Computed values

Crystal  Space group  Case  Theory  Remark  Result
GeSi$_2$O$_6$  C2  -  PBE  -  lattice constant a 8.806 Å; lattice constant b 5.004 Å; lattice constant c 5.576 Å
PtTiSe$_2$Te$_2$  Pm  neutral Ti$_{i}$ defect, supercell size: 24 atoms  r²SCAN+rVV10  -  density of states within about 0.4 eV of the Fermi level 0.323 states/eV per atom
zirconium(III) nitride (ZrN)  P6$_3$/mmc  (10$\bar{1}$0) face, slab thickness = 11.0 Å  PBE  -  density of states within about 0.2 eV of the Fermi level 0.367 states/eV per atom
CoNi$_3$Si$_4$ (cobalt nickel silicide)  Pm  Al$_{Si}$ defect (site 3 of 4), 1 out of 16  r2SCAN  -  substitution energy 0.10 eV
tetradymite-type Sb2SeTe2  R-3m  sheet, 3 layers  HSE06  -  electron affinity 4.34 eV
HfSnO4  P21/c  (010) surface, 9.6 Å film  PBE  -  calculated band gap 2.45 eV
Au-Zn-Cd compound Au$_2$ZnCd  P2/m  -  AM05  -  volume 16.7 Å³/atom
Ta-W-Mo compound TaWMo  -  (010)-oriented slab, with a thickness of about 14 Å, orientation given in the ordered crystal's own axes  PBE  -  work function 4.58 eV
Pd$_2$Pt$_2$GeSi$_3$  Pm  -  r2SCAN  -  density of states within about 0.4 eV of the Fermi level 0.245 states/eV per atom
MnCr2O4  F-43m  -  PBEsol  -  lattice constant a 8.360 Å
Ba-Ag-Bi compound BaAgBi  P6$_3$/mmc  Rb$_{Ba}$ defect, 1 out of 8  r2SCAN  -  lattice constant a 4.953 Å; lattice constant c 9.553 Å; mean distance from the doped site to its 12 nearest neighbours 3.751 Å; change in volume per atom 0.876 %
Zn$_4$SnCdMg$_2$O$_8$  P1  -  mBJ  doubtful  mean electron effective mass 0.98 m_e
titanium(IV) oxide (TiO$_2$)  -  (110)-oriented slab, thickness ≈ 10 Å, Se substituted for the outermost O  PBEsol  -  net magnetic moment 0.02 μB/atom
NiKPS$_4$  P4$_2$/mnm  neutral V$_{P}$ defect, supercell size: 28 atoms, reference: pure elements  WC  doubtful: it includes the strain energy of another functional's geometry  formation energy 3.11 eV
AuZn  P63/mmc  (10-10) surface, 10.2 Å film  rev-vdW-DF2  doubtful: it includes the strain energy of another functional's geometry  surface energy 0.79 J/m2
GeO  P4/nmm  sheet, 5 layers  HSE06@PBE  -  calculated band gap 1.69 eV